Calculated properties

Calculations on ScTiSb (I4/mmm) with r2SCAN+rVV10 yield a volume of 21 Å³/atom.